DFT results

crystal & symmetry & system & method & remark & result \\
\hline
V2TiTa3C6 & P3m1, no. 156 & - & PET-OMAD-S (machine-learned potential) & - & lowest optical phonon frequency at Γ (imaginary shown as negative) 79.86 cm^-1 \\
Zn4CuAu2 & R-3m, no. 166 & - & PBEsol & - & lowest optical phonon frequency at Γ (imaginary shown as negative) 27.00 cm^-1 \\
MoW2Ta2 & I4mm, no. 107 & +1% [100] uniaxial strain & r2SCAN & - & lowest optical phonon frequency at Γ (imaginary shown as negative) 93.89 cm^-1 \\
Al2WTi3 & P-3m1, no. 164 & - & HSE06 & - & lowest optical phonon frequency at Γ (imaginary shown as negative) 144.8 cm^-1 \\
Y2MgF8 & C2/m, no. 12 & +1.5% [010] uniaxial strain & r2SCAN & - & lowest optical phonon frequency at Γ (imaginary shown as negative) 114.5 cm^-1; average electronic part of the relative permittivity 2.252; long-wavelength refractive index n_∞ averaged over polarisation directions 1.500 \\
AlGeO3 & P-31m, no. 162 & - & MACE-MPA-0 (machine-learned potential) & - & lowest optical phonon frequency at Γ (imaginary shown as negative) 188.1 cm^-1 \\
In4PtIrSr2 & Amm2, no. 38 & - & PBEsol & - & lowest optical phonon frequency at Γ (imaginary shown as negative) 69.33 cm^-1 \\
Sn2In2Mg4CaSr & Amm2, no. 38 & - & PET-MAD-S 1.6 (machine-learned potential) & - & lowest optical phonon frequency at Γ (imaginary shown as negative) 61.94 cm^-1 \\
ZnHg3CdS5 & R3m, no. 160 & - & MACE-MPA-0 (machine-learned potential) & - & lowest optical phonon frequency at Γ (imaginary shown as negative) 21.26 cm^-1 \\
InScN2 & R3m, no. 160 & - & PET-MAD-S 1.6+D3(BJ) (machine-learned potential) & - & lowest optical phonon frequency at Γ (imaginary shown as negative) 105.8 cm^-1; mean phonon thermal conductivity κ_ph at a temperature of 300 K 64.00 W/m-K; lattice thermal conductivity perpendicular to the c axis at 300 K 74.33 W/m-K; κ_L along the c axis at 300 K 43.35 W/m-K; average lattice thermal conductivity of the isotopically pure crystal at 300 K 64.32 W/m-K \\
AgCuHgGeTe4 & I-4 & - & r2SCAN & - & lowest optical phonon frequency at Γ (imaginary shown as negative) 27.52 cm^-1 \\
Ni5Pt & P-6m2, no. 187 & -0.75% biaxial strain parallel to (0001) & PET-OMat-S (machine-learned potential) & - & lowest optical phonon frequency at Γ (imaginary shown as negative) 48.54 cm^-1 \\
RuLiF6 & P312, no. 149 & +1% biaxial strain parallel to (11-20) & HSE06 & - & lowest optical phonon frequency at Γ (imaginary shown as negative) 115.4 cm^-1 \\
Hg3PbMg2Se3Te3 & Cm, no. 8 & - & r2SCAN & - & lowest optical phonon frequency at Γ (imaginary shown as negative) 23.70 cm^-1 \\
Ni2BaP2 & I4/mmm, no. 139 & P = 4.5 GPa & PBEsol & - & lowest optical phonon frequency at Γ (imaginary shown as negative) 114.9 cm^-1 \\
SnZrHfC & P-6m2, no. 187 & - & PET-OMAD-S (machine-learned potential) & - & lowest optical phonon frequency at Γ (imaginary shown as negative) 54.20 cm^-1 \\
ScAsS2 & C2/c, no. 15 & - & SevenNet-0 (machine-learned potential) & doubtful: it relaxed to a cell whose proportions differ from the given one's by over 8% & lowest optical phonon frequency at Γ (imaginary shown as negative) -199.1 cm^-1 \\
InK3I4 & I4/mmm, no. 139 & +1% [100] uniaxial strain & PBEsol & - & lowest optical phonon frequency at Γ (imaginary shown as negative) 16.29 cm^-1; average electronic part of the relative permittivity 3.982; long-wavelength refractive index n_∞ averaged over polarisation directions 1.995 \\
BaPtAs2 & P2/m & - & PBEsol & - & lowest optical phonon frequency at Γ (imaginary shown as negative) 76.20 cm^-1; λ 0.176; electron mean free path (EMFP) at 300 K 19.02 nm \\
Sr3BrCl5 & Amm2, no. 38 & same cell size and shape as Ba3BrCl5 & PBEsol & - & lowest optical phonon frequency at Γ (imaginary shown as negative) 26.65 cm^-1; average electronic part of the relative permittivity 3.162; long-wavelength refractive index n_∞ averaged over polarisation directions 1.778 \\
PtSBr2 & P2_1/m, no. 11 & - & LDA & - & lowest optical phonon frequency at Γ (imaginary shown as negative) 48.42 cm^-1 \\
Pd4ZrHf & F-43m, no. 216 & - & MACE-MPA-0 (machine-learned potential) & - & lowest optical phonon frequency at Γ (imaginary shown as negative) -67.84 cm^-1 \\
InCsH4 & F-43m, no. 216 & - & LDA & - & lowest optical phonon frequency at Γ (imaginary shown as negative) 74.70 cm^-1; average electronic part of the relative permittivity 3.266; long-wavelength refractive index n_∞ averaged over polarisation directions 1.807; optical birefringence (extraordinary minus ordinary) 0.000 \\
In3AuAs2Te2 & P-4m2, no. 115 & +4.5% shear, axes [110] and [001] & r2SCAN & - & lowest optical phonon frequency at Γ (imaginary shown as negative) 15.91 cm^-1 \\